A neutral Mn interstitial in MnPd5As (P4/mmm) (28-atom cell) was studied in r2SCAN meta-GGA, where its average DOS within approximately ±0.4 eV of the Fermi level equals 0.276 states/eV per atom, its spin polarization P close to the Fermi level equals 28.42 %, its total spin moment per cell equals 23.78 Bohr magnetons and its max. atomic spin moment m<sub>s</sub> equals 4.368 Bohr magnetons.

hexagonal Pd<sub>2</sub>Ag<sub>7</sub> (No. 189) was studied in GGA-PBEsol, where its average DOS within approximately ±0.4 eV of the Fermi level equals 0.325 states/eV per atom.

Within vdW-DF-cx, trigonal Ba<sub>6</sub>Pt<sub>2</sub>Au (No. 162) is found to have an average DOS within approximately ±0.4 eV of the Fermi level of 0.546 states/eV per atom.

tetragonal Pt<sub>3</sub>Al (No. 127) was studied in r2SCAN+rVV10, where its average DOS within approximately ±0.4 eV of the Fermi level equals 0.509 states/eV per atom.

Neutral V<sub>Ti</sub> (site 2 of 3) in rhombohedral Ti<sub>7</sub>MoC<sub>4</sub> (No. 160) (cell size N<sub>atoms</sub> = 24) was studied in r2SCAN-L, where its average DOS within approximately ±0.4 eV of the Fermi level equals 0.592 states/eV per atom.

Zr<sub>Ti</sub> in tetragonal Ti<sub>2</sub>VAu (No. 131) (substitution level 1/16) was studied in HSEsol, where its average DOS within approximately ±0.4 eV of the Fermi level equals 0.682 states/eV per atom.

Within r2SCAN+rVV10, cubic ScCu<sub>5</sub> (No. 216) is found to have an average DOS within approximately ±0.4 eV of the Fermi level of 0.498 states/eV per atom.

Neutral B<sub>i</sub> in rhombohedral NbMo<sub>7</sub> (No. 166) (cell size N<sub>atoms</sub> = 32) was studied in HSE06 hybrid DFT, where its average DOS within approximately ±0.4 eV of the Fermi level equals 0.434 states/eV per atom.

orthorhombic Zr<sub>2</sub>RuSi<sub>2</sub> (No. 71) was studied in r2SCAN meta-GGA, where its average DOS within approximately ±0.4 eV of the Fermi level equals 0.549 states/eV per atom.

Within HSE06 hybrid DFT, a neutral Al vacancy (next to 4 Al, 2 Mo, 6 Ni and 2 Ti) in TiMoNi2Al4 (Pmm2) (32-atom cell) is found to have an average DOS within approximately ±0.4 eV of the Fermi level of 0.434 states/eV per atom.

monoclinic Sr<sub>3</sub>MgIn<sub>2</sub> (No. 10) was studied in rev-vdW-DF2, where its average DOS within approximately ±0.4 eV of the Fermi level equals 0.698 states/eV per atom.

Zn substituting for Ge (9-fold site) in BaPd6Ge4 (P-6m2) (1 in 12) was studied in SG4, where its average DOS within approximately ±0.4 eV of the Fermi level equals 0.416 states/eV per atom.